bare m-ZrO2(-111) surface, surface Zr atom (bonded to 6 O; 1.4 Å below the surface's top heavy atom; one of 9 alike) by PBEsol ΔSCF on r²SCAN+rVV10 geometries (remark: its lab check passed, but had no case like this; its calibration, in a metal, may not carry over; less sure for a transition metal in a compound) → core-level Zr 3d5/2 binding energy (from the vacuum level, calibrated to one measured line) 186.45 eV